With r²SCAN+rVV10, we obtain for a surface Hf atom (bonded to 4 O, and to O of the adsorbate; 0.9 Å below the adsorbate-free surface's top heavy atom) beside intact adsorbed iPrOH on clean (001)-oriented monoclinic HfO2 surface (at a coverage of 0.95/nm²) (remark: the surface is metastable, as it has a lower form; at best metastable, as a reacted form is lower; a bond of the surface opens) a minimum bond distance r_min(Hf–O) of 1.91 Å, a length of the longest hafnium–oxygen bond of 2.12 Å and a substrate–adsorbate bond distance d(Hf–O) of 2.17 Å.
Calculations on a Hf atom (in C8H21HfO4; bonded to 4 O, and to 3 Ru of the surface) of reacted Hf(OEt)4 (turned into C8H21HfO4 (with H from the slab, on Ru)) on Ru(0001)-(1×1)-H with H in all fcc hollows (at a coverage of 0.63/nm²) with r²SCAN+rVV10 (remark: other products may be lower) yield a minimum bond distance r_min(Hf–O) of 1.91 Å, a length of the longest hafnium–oxygen bond of 2.33 Å, a closest Hf–Ru contact distance to the surface of 2.96 Å, a longest adsorbate–surface Hf–Ru bond of 3.46 Å and a height z (z = 0 at the top heavy atom of the adsorbate-free surface) of 2.7 Å.